Computed values

Q: What does B2GP-PLYP-D3(BJ)//ωB97X-D3(BJ) give for gaseous Nb(NMe2)3 (name: tris(dimethylamido)niobium) (remark: not checked against measurements)?
A: The vertical ionization energy is 5.68 eV and the adiabatic ionization energy is 4.87 eV.